Calculations on an O atom (bonded to 3 In; 3.48 Å from the defect) at interstitial H (charge -1; as a hydroxyl; nearest metals In at 2.6 Å, Ga at 2.6 Å, Ga at 3.1 Å, In at 3.3 Å and Ga at 3.4 Å) in InGaZnO4 in a low-density amorphous state at 5.53 g/cm³ with DFT (r2SCAN) (remark: not checked against measurements; a learned potential made the glass; metals trap two of the electrons, and in HSE06 such forms are almost never as stable as charge +1; without the cell's charged background, about 0.2 eV higher per unit of positive charge; with the core hole its sign may differ) yield an O 1s binding energy shift in the initial-state approximation, relative to the O mean in the pristine film of -0.45 eV and a ΔEB(O 1s, initial state) with respect to the same site in the defect-free cell of 0.19 eV.